HSE06 hybrid DFT gives the (10-11) trigonal Li2ZrF6 surface (t_film = 12.6 Å) a calculated smallest direct gap of 8.692 eV.